Simulation summary

We ran r2SCAN+rVV10 on Sn3GeBr8 in R-3m and found that its hole effective mass in the ab plane is 2.0 mₑ and its m*_h,∥c is 1.4 mₑ. When In2Tl3KI6 in C2/m is calculated with r2SCAN+rVV10 shifted to the HSE06 gap, the n_∞ is 2.36, the clamped-ion dielectric permittivity ε(∞) is 5.58, the real refractive index (589 nm) is 2.60, the double refraction at long wavelengths is 0.004, the birefringence Δn at 589 nm is 0.011 and the direct absorption onset at α = 1 μm⁻¹ is 2.53 eV.